Calculated properties

| compound | system | theory | remark | result |
|---|---|---|---|---|
| V_O + SH complex near the a-SiO2/a-InGaZnO4 interface | distance from interface 1 into the amorphous InGaZnO4: 1.3 Å | TASK | one site in one model; one charge is only metastable; the glass itself may hold the carrier; the passivant doesn't stay bonded at the defect; includes a wider rearrangement of the stack; an unsure charge correction; the same calculation in HSE06 missed its lab check | transition level above valence band of amorphous InGaZnO4 (+6/+5) -0.34 eV |
| interstitial F near the interface of amorphous Al2O3 on amorphous InGaZnO4 | 0.2 Å into the amorphous Al2O3 from interface 1, bonded to 2 Al at charge +1, bonded to 3 Al at charge -1 | r²SCAN | one site in one model; one charge is only metastable; the glass itself may hold the carrier; includes a wider rearrangement of the stack; the same calculation in HSE06 missed its lab check | transition level above valence band of amorphous InGaZnO4 (0/-1) 0.09 eV |
| interstitial oxygen near the interface between amorphous HfO2 and the underlying amorphous InGaZnO4 | z = 5.5 Å into a-HfO2 (z = 0 at interface 2), bonding neighbors: q = +2, 2 Hf + 1 O, and q = -2, 3 Hf | r²SCAN | one site in one model; the glass itself may hold the carrier; the defect moves or rebonds away from this site; not converged with the cell's size; the same calculation in HSE06 missed its lab check | transition level above valence band of amorphous InGaZnO4 (0/-2) 1.19 eV |